Simulation summary

- hydrogenated amorphous silicon carbonitride (SiCN:H) with 39% H (modelled as Si36N22C28H54), reaction Si-N + CH3OH → Si-OCH3 + H-N of one molecule with one Si-N bond, at one 1.76 Å bond picked as typical, with the attacked Si bonded to 4 N, and the leaving N to 1 H and 2 Si at angles of 112° and 113° to the bond: transition-state theory on r2SCAN+rVV10 (remark: not checked against measurements; the glass is a bond-switching model; the highest of 2 saddles; no tunnelling or back reaction) log10(A/s⁻¹) at 900 °C (ZPE term included in A) 10.7
- organosilicate glass (SiCOH) with CH2 as a quarter of its bridges (modelled as Si32C16O48H32), reaction Si-O + NH3 → Si-NH2 + H-O of one molecule with one Si-O bond, at one 1.62 Å bond picked for a low product, with the attacked Si bonded to 4 O, and the leaving O to 2 Si at an angle of 131° to the bond: transition-state theory on r2SCAN+rVV10 (remark: not checked against measurements; the glass is a bond-switching model; no tunnelling or back reaction) log10(A/s⁻¹) at 25 °C (ZPE term included in A) 10.7, log₁₀ k (k in s⁻¹, from the reactant complex, 400 °C) -11.5, base-10 logarithm of the per-bond reaction rate in s⁻¹ under equilibrium with the gas phase (p = 1 bar, T = 400 °C) -13.8, log10(A/s⁻¹) at 400 °C (ZPE term included in A) 10.2, log₁₀ k (k in s⁻¹, from the reactant complex, 900 °C) -2.4, base-10 logarithm of the per-bond reaction rate in s⁻¹ under equilibrium with the gas phase (p = 1 bar, T = 900 °C) -5.7
- hydrogenated amorphous silicon carbide (SiC:H) with 42% H (modelled as Si40C44H60), reaction Si-C + HF → Si-F + H-C of one molecule with one Si-C bond, at one 1.95 Å bond picked as typical, with the attacked Si bonded to 1 H and 3 C, and the leaving C to 4 Si at angles of 108°, 109° and 110° to the bond: transition-state theory on r2SCAN+rVV10 (remark: not checked against measurements; the glass is a bond-switching model; the highest of 2 saddles; a higher saddle may lie on the way; no tunnelling or back reaction) log10(A/s⁻¹) at 25 °C (ZPE term included in A) 13.2, log₁₀ k (k in s⁻¹, from the reactant complex, 400 °C) -2.7, base-10 logarithm of the per-bond reaction rate in s⁻¹ under equilibrium with the gas phase (p = 1 bar, T = 400 °C) -8.8, log10(A/s⁻¹) at 400 °C (ZPE term included in A) 12.5, log₁₀ k (k in s⁻¹, from the reactant complex, 900 °C) 3.5, base-10 logarithm of the per-bond reaction rate in s⁻¹ under equilibrium with the gas phase (p = 1 bar, T = 900 °C) -2.8
- low-density amorphous SiO$_2$, reaction Si-O + HF → Si-F + H-O of one molecule with one Si-O bond, at one 1.61 Å bond picked as typical, with the attacked Si bonded to 4 O, and the leaving O to 2 Si at an angle of 146° to the bond: transition-state theory on r2SCAN+rVV10 (remark: not checked against measurements; the glass is a bond-switching model; the attacked bond doesn't fully break; no tunnelling or back reaction) log10(A/s⁻¹) at 900 °C (ZPE term included in A) 11.7
- hydrogenated amorphous silicon nitride (SiN:H) with 20% H (modelled as Si44N62H26), reaction Si-H + H2S → Si-SH + H2 of one molecule with one Si-H bond, at one 1.47 Å bond picked as typical, with the attacked Si bonded to 1 H and 3 N, and the leaving H to 1 Si: transition-state theory on r2SCAN+rVV10 (remark: not checked against measurements; the glass is a bond-switching model; other bonds change too; leaves out any barrier to the bond's final parting; no tunnelling or back reaction) log10(A/s⁻¹) at 900 °C (ZPE term included in A) 13.4
- Si$_{22}$C$_{22}$O$_{33}$H$_{66}$ model of organosilicate glass (SiCOH) with a methyl-to-silicon ratio of 1, reaction Si-O + HBr → Si-Br + H-O of one molecule with one Si-O bond, at one 1.64 Å bond picked for a low transition state, with the attacked Si bonded to O at 1.61, O at 1.64, O at 1.64 and C at 1.84 Å, and the leaving O to 2 Si at an angle of 127° to the bond: transition-state theory on r2SCAN+rVV10 (remark: not checked against measurements; the glass is a bond-switching model; rough, as the saddle's unstable mode wasn't resolved; no tunnelling or back reaction) log10(A/s⁻¹) at 25 °C (ZPE term included in A) 10.5, log₁₀ k (k in s⁻¹, from the reactant complex, 400 °C) 1.1, base-10 logarithm of the per-bond reaction rate in s⁻¹ under equilibrium with the gas phase (p = 1 bar, T = 400 °C) -2.7, log10(A/s⁻¹) at 400 °C (ZPE term included in A) 11.3, log₁₀ k (k in s⁻¹, from the reactant complex, 900 °C) 5.7, base-10 logarithm of the per-bond reaction rate in s⁻¹ under equilibrium with the gas phase (p = 1 bar, T = 900 °C) 0.7
- Si$_2$N$_2$O in non-crystalline form, reaction Si-N + HF → Si-F + H-N of one molecule with one Si-N bond, at one 1.73 Å bond picked for a low transition state, with the attacked Si bonded to 3 O and 1 N, and the leaving N to 3 Si at angles of 116° and 123° to the bond: transition-state theory on r2SCAN+rVV10 (remark: not checked against measurements; a learned potential made the glass; other bonds change too; the highest of 2 saddles; the attacked bond doesn't fully break; no tunnelling or back reaction) log10(A/s⁻¹) at 900 °C (ZPE term included in A) 12.8
- OSG network (SiCOH) of composition Si$_{27}$C$_{18}$O$_{45}$H$_{54}$ with 1.5 silicon atoms per CH3 group, reaction Si-CH3 + HCl → Si-Cl + CH4 of one molecule with one Si-CH3 bond, at one 1.83 Å bond picked for a low transition state, with the attacked Si bonded to 3 O and 1 C, and the leaving C to 3 H and 1 Si at angles of 111°, 111° and 111° to the bond: transition-state theory on r2SCAN+rVV10 (remark: not checked against measurements; the glass is a bond-switching model; no tunnelling or back reaction) log10(A/s⁻¹) at 25 °C (ZPE term included in A) 11.8, log₁₀ k (k in s⁻¹, from the reactant complex, 400 °C) 0.0, base-10 logarithm of the per-bond reaction rate in s⁻¹ under equilibrium with the gas phase (p = 1 bar, T = 400 °C) -5.5, log10(A/s⁻¹) at 400 °C (ZPE term included in A) 11.9, log₁₀ k (k in s⁻¹, from the reactant complex, 900 °C) 5.0, base-10 logarithm of the per-bond reaction rate in s⁻¹ under equilibrium with the gas phase (p = 1 bar, T = 900 °C) -0.9